DFT results

ZrSnHf2Si4O16 in Immm, neutral Hf_Si defect (site 2 of 2), 24-atom cell by HSE06+D3(BJ)-ATM → calculated widest gap near the Fermi level 4.216 eV, calculated gap between filled and empty levels 4.216 eV
Hf2CS in R-3m by PBE (remark: doubtful) → density of states within about 0.4 eV of the Fermi level 0.286 states/eV per atom
La4AgAuCu2Se8 in P2 by PBEsol → hole mass (harmonic mean over directions) 0.848 m_e
Pb4SSe3 in P4/mmm, (110) surface, 9.1 Å film by HSE06 → ionization energy 4.68 eV